When Cl₂ on Si₀.₅Ge₀.₅(100) with Si–OH and Ge–H on every dimer, arranged on alternate sides of the row (not dissociated, surface concentration 0.82E14 cm-2) is calculated with r2SCAN+rVV10 (remark: one random arrangement of the alloy; at best metastable, as a reacted form is lower in r2SCAN+rVV10), the shortest hydrogen bond (O-H···Cl, from the surface's H to the acceptor) is 2.37 Å and the largest change in Cl-Cl bond length on adsorption is 0.047 Å.
When SiH2(NHtBu)2 adsorbed on fluorinated rutile SnO2(110), with 4.7 terminal F and 4.7 bridging F per nm² (not dissociated, surface concentration 0.58E14 cm-2) is calculated with r2SCAN+rVV10 (remark: the gap nearly closes, so it's sensitive to the cell and method; at best metastable, as a reacted form is lower in r2SCAN+rVV10), the shortest hydrogen bond (N-H···F, from the adsorbate's H to the acceptor) is 1.85 Å, the largest change in Si-N bond length on adsorption is 0.034 Å, the largest change in C-N bond length on adsorption is -0.019 Å and the largest change in Si-H bond length on adsorption is -0.016 Å.
When octafluorocyclobutane adsorbed on Ge(100)-(2×1), with one OH and one H on each dimer, and every OH on the same side of the row (not dissociated, surface concentration 0.78E14 cm-2) is calculated with r2SCAN+rVV10, the shortest hydrogen bond (O-H···F, from the surface's H to the acceptor) is 2.20 Å and the largest change in C-F bond length on adsorption is 0.011 Å.
When XeF2 adsorbed on GaN(0001), with OH on three in four of the top Ga atoms and H2O on the rest (coverage 0.95 per nm², intact) is calculated with r2SCAN+rVV10 (remark: the slab has an unscreened polarization field; the surface is metastable, as it has a lower form; at best metastable, as a reacted form is lower in r2SCAN+rVV10), the shortest hydrogen bond (O-H···F, from the surface's H to the acceptor) is 2.03 Å and the largest change in Xe-F bond length on adsorption is 0.019 Å.